First-principles data

crystal  symmetry  case  theory  remark  result
diamond cubic silicon  Fd-3m, no. 227  Se-Ge pair (Se_Si–Ge_Si), charge +1, spin 1/2, about C3v symmetry, nucleus: Se with 3 Si at 2.49 to 2.51 Å and 1 Ge at 2.66 Å, part of the defect, 2.66 Å from the atom with the most spin  HSE06  probably depends on the cell's size; the isotropic part lacks core polarization; in a test radical the isotropic part was over 25% off the all-electron value  isotropic part of the ⁷⁷Se hyperfine interaction 1737 MHz; anisotropic ⁷⁷Se hyperfine coupling constant b (A∥ = a + 2b) -3.04 MHz
gallium zinc oxide (amorphous, 1 Ga per 5 Zn)  -  O atom (bonded to 4 Zn; 3.01 Å from the defect) at interstitial H (charge -1; as H on metal; nearest metals Zn at 1.6 Å, Zn at 1.7 Å, Zn at 3.1 Å, Zn at 3.5 Å and Ga at 3.5 Å)  r2SCAN  such values missed their lab check; a learned potential made the glass; usually not the lowest form at this charge; includes a lasting rearrangement of the glass  ¹⁷O NMR quadrupolar coupling parameter C_Q 2.27 MHz; asymmetry parameter η of the electric field gradient tensor 0.76
indium gallium oxide (amorphous, 3 In per 1 Ga)  -  O atom (bonded to 3 In and 1 Ga at 2.02 to 2.37 Å), defect-free, quenched sample 6  HSE06 on r2SCAN geometries  such values missed their lab check; a learned potential made the glass  ¹⁷O NMR quadrupolar coupling parameter C_Q 2.45 MHz
polar orthorhombic hafnia  Pca2_1, no. 29  C dopant on an O site (C_O), on the O site with 4 Hf neighbours at a mean 2.18 Å, net spin 0 μB at charge +6 and 1 μB at charge +5, in a metastable form at charge +5  r2SCAN  it has rearranged away from the named sites; one charge is never the lowest (negative U); an unsure charge correction; a lower structure may be missing; this method missed its lab check  transition level ε(+6/+5) measured from the VBM 3.36 eV; transition level ε(+6/+5) measured down from the CBM 1.58 eV
gaseous NbCl4(py)  -  name: tetrachloro(pyridine)niobium  ωB97M-V//ωB97X-D3(BJ)  not checked against measurements  adiabatic ionisation energy 7.24 eV
HI adsorbed on the Ru(0001) surface with 1.9 preadsorbed Cp ligands per nm²  -  1.59 nm² cell  rev-vdW-DF2  this method missed its lab check on clean surfaces  adsorbate binding energy (negative = attractive) -0.72 eV
hydrogen interstitial (H_i) in amorphous SnO2  -  charge -1, as a hydroxyl whose O is bonded to Sn at 2.04 Å, Sn at 2.17 Å, with the next O 1.54 Å from H  r2SCAN  a learned potential made the glass; this method's wavenumbers just missed their lab check  calculated harmonic O-H stretch frequency 2710 cm⁻¹; r(O–H) 1.017 angstrom; H Bader charge 0.64 e
amorphous In-Ga-Zn-O (In:Ga:Zn = 2:1:3)  -  In atom (with a share of the trapped electrons; neighbours O at 2.17, 2.24, 2.27, 2.28 and 2.42 Å; nearest metal Zn at 2.87 Å; 4.22 Å from the defect) at interstitial H (charge -1; as a hydroxyl; nearest metals Zn at 2.3 Å, Zn at 2.4 Å, Ga at 2.7 Å, Zn at 2.9 Å and Ga at 3.0 Å)  r2SCAN  a learned potential made the glass; it may ionize in a larger cell; metals trap two of the electrons, and in HSE06 such forms are almost never as stable as charge +1  change in s-orbital occupation in the atomic sphere relative to the same atom in the defect-free structure 0.11
bixbyite indium(III) oxide  -  As dopant on an O site (As_O), net spin 1 μB at charge +2 and 0 μB at charge +1  r2SCAN + one-dimensional multiphonon theory with HSE06 coupling  it has rearranged away from the named sites; one charge is never the lowest (negative U); from an extrapolated curve; other routes probably dominate; such values missed their lab check badly, and real capture can be far faster  σn (direct multiphonon, 300 K, q = +2) 9.3e-15 cm²
the reaction Zr(N(CH3)2)4* → Zr(N(CH3)2)3* + N(CH3)2* on Al-terminated D023-ZrAl3(110)  -  -  r2SCAN+rVV10//rev-vdW-DF2  this method puts whole depositions too far uphill  ΔE_rxn (species adsorbed separately) -1.20 eV
clean a-Al2O3 slab  -  C atom (bonded to 2 H, C and S) of intact adsorbed EtSH, coverage 0.90 per nm²  PBEsol ΔSCF on r2SCAN+rVV10 geometries  its lab check passed, but had no case like this; one small patch, and a learned potential made the glass; at best metastable, as a reacted form is lower  C 1s binding energy (referenced to the vacuum level of the adsorbate-free surface, calibrated to one measured line) 291.79 eV
purple gold  Fm-3m, no. 225  Si diffusion by exchange with a vacancy, on Al's site, paired with a vacancy of Al, rich limits set by the pure elements or spontaneous vacancies, ignoring other compounds  r2SCAN  this method missed its lab check; diffusion in real samples may be far faster  diffusion activation energy at the equilibrium vacancy concentration under Au-rich conditions 2.31 eV; diffusion activation energy at the equilibrium vacancy concentration under Al-rich conditions 3.04 eV